Formula  Functional  Remark  Acceptor level [eV]
GeO2, doped with 10^15.6 cm⁻³ Al, grown at 1300 °C with anion share 1 and 10^0 bar of hydrogen, annealed at 700 °C  VASP (PBEsol with hybrid band edges)  hydrogen from H2 or its compound with the anion, whichever gives it the lower chemical potential  0.313